compound	space group	functional	E_f [eV atom⁻¹]
Mg6Sb3As	Cm	PET-MAD-S 1.6 (machine-learned potential)	-0.55